DFT results

monoclinic NbBaSbO6 (Cm, monoclinic) / HSE06+BSE / binding energy of the first direct exciton: 1.150 eV / energy of the first bright exciton: 3.703 eV / refractive index n at 589 nm with electron-hole interaction: 2.053
CaGeCl4 (C2/m) / HSE06+BSE / binding energy of the first direct exciton: 0.578 eV / energy of the first bright exciton: 3.529 eV / refractive index n at 589 nm with electron-hole interaction: 2.147